First-principles data

When monoclinic Ba$_{2}$SrTl$_{3}$S$_{3}$Cl$_{3}$ [#8] is calculated with DFT-HSE06 (remark: doubtful: it includes the strain energy of another functional's geometry), the energy of mixing from SrTlSCl and BaTlSCl in the R3m structure is 0.438 meV/atom.